First-principles data

According to r2SCAN+rVV10, the reaction Si-C + HCl → Si-Cl + H-C of one molecule with one Si-C bond in organosilicate glass (SiCOH) with CH2 as a quarter of its bridges (modelled as Si32C16O48H32) (at one 1.87 Å bond picked for a low transition state, with the attacked Si bonded to 2 O and 2 C, and the leaving C to 2 H and 2 Si at angles of 108°, 108° and 120° to the bond) (remark: barely checked against measurements; the glass is a bond-switching model; probably about 0.2 eV too low, to judge by coupled cluster on molecules) has a ΔE‡ (relative to the separated gas molecule and glass) of 1.07 eV and an ETS − E(lowest state of the molecule beside the bond) of 1.39 eV.